{"compound": "TiV2Mo", "space_group": "No. 216", "system": "(110) surface plane, 4.3 Å film", "method": "r²SCAN", "density of states within about 0.2 eV of the Fermi energy [states/eV per atom]": 1.665}
{"compound": "uranium disilicide", "space_group": "No. 141", "system": "(100) surface plane, 5.8 Å film", "method": "HSE06", "density of states within about 0.2 eV of the Fermi energy [states/eV per atom]": 0.546}
{"compound": "Au6GeBi2", "space_group": "No. 164", "system": "(0001) surface plane, 12.3 Å film", "method": "MVS", "remark": "doubtful", "density of states within about 0.2 eV of the Fermi energy [states/eV per atom]": 0.292}
{"compound": "PdAg2", "space_group": "No. 139", "method": "SCAN+rVV10", "density of states within about 0.2 eV of the Fermi energy [states/eV per atom]": 0.340, "average band velocity magnitude at EF [10⁵ m/s]": 9.233}